Simulation summary

With SevenNet-0 (machine-learned potential), we obtain for BaCuGaP2 (I-4m2) (-1% uniaxial strain along [100]) an energy relative to the unstrained cell of 0.482 meV/atom and a uniaxial stress, positive in tension of -0.749 GPa. Calculations on AlNbO4 (Pnc2) (-2.25% biaxial strain in the (100) plane) with MACE-MPA-0 (machine-learned potential) yield an energy relative to the unstrained cell of 11.73 meV/atom and a mean in-plane stress, positive in tension of -8.279 GPa. With PET-OMat-S (machine-learned potential), we obtain for InAl5P2As4 (Pmm2) (-2.4% biaxial strain in the (010) plane) an energy relative to the unstrained cell of 12.26 meV/atom and a mean in-plane stress, positive in tension of -3.511 GPa. Calculations on FePdNi2 (Pmm2) (+1.5% shear strain between [010] and [100]) with PET-OMat-S (machine-learned potential) yield an energy relative to the unstrained cell of 0.971 meV/atom and a shear stress of 1.697 GPa.